Calculated properties

| Crystal | System | Theory | Remark | Electronic reaction energy [eV] | Reaction free energy with each gas at 1 bar (200 °C) [eV] | Reaction free energy with each gas at 1 bar (300 °C) [eV] | Reaction free energy with each gas at 1 bar (400 °C) [eV] |
|---|---|---|---|---|---|---|---|
| reaction Ti(C6H6)2(g) + 2 SiH3CH3(g) → TiSi2(s) + 7/3 C6H6(g) + 5 H2(g) | - | optB88-vdW//rev-vdW-DF2 | this method missed its lab check, putting depositions too far uphill | -0.04 | -2.64 | -3.09 | -3.56 |
| reaction MoH2(EtCp)2(g) + 14 H2O(g) → Mo(s) + 14 CO(g) + 24 H2(g) | - | RPBE//rev-vdW-DF2 | this method missed its lab check, putting depositions too far uphill | 21.92 | 2.40 | -0.63 | -3.70 |
| reaction Rh(CH2CHCH2)(CO)2(g) → Rh(s) + 1/2 CH3CHCH2(g) + 1/2 CH2CCH2(g) + 2 CO(g) | - | rev-vdW-DF2 | this method missed its lab check, putting depositions too far uphill | 1.60 | 0.11 | -0.17 | -0.45 |
| reaction 2 MoOCl4(g) + 7/4 Si2H6(g) → MoSi2(s) + MoO2Cl2(g) + 3/2 SiCl4(g) + 21/4 H2(g) | - | optB88-vdW//rev-vdW-DF2 | this method missed its lab check, putting depositions too far uphill | -5.02 | -7.04 | -7.41 | -7.79 |
| reaction IrF6(g) + (CH3)3CNH2(g) → Ir(s) + CH3CCH(g) + HCN(g) + 6 HF(g) | - | rev-vdW-DF2 | this method missed its lab check, putting depositions too far uphill | -0.54 | -5.24 | -6.13 | -7.02 |
| reaction Ni(iPr-dad)2(g) + SiH4(g) → NiSi(s) + 10/3 CH3CHCH2(g) + 2 CH3CN(g) + 2 HCN(g) + 4 H2(g) | iPr-dad: 1,4-diisopropyl-1,4-diazabutadiene | RPBE//rev-vdW-DF2 | this method missed its lab check, putting depositions too far uphill | 3.07 | -5.16 | -6.65 | -8.14 |
| reaction 3 AlH3(N(CH3)3)(g) + 1/2 [Cu(Me-amd)]2(g) → CuAl2(s) + AlH2(Me-amd)(g) + 3 N(CH3)3(g) + 7/2 H2(g) | Me-amd: N,N'-dimethylacetamidinate | RPBE//rev-vdW-DF2 | this method missed its lab check, putting depositions too far uphill | -2.11 | -4.79 | -5.31 | -5.83 |
| reaction 5/2 Mo(s) + CO(g) → Mo2C(s) + 1/2 MoO2(s) | - | RPBE//rev-vdW-DF2 | not checked against measurements | -2.06 | -1.16 | -0.97 | -0.79 |